Crystal  Space group  System  Method  Surface energy σ [J m⁻²]
rhombohedral Ga$_{2}$In$_{3}$P$_{4}$As  R3m  (11$\bar{2}$0) surface plane, film thickness 4.1 Å  PBE  0.45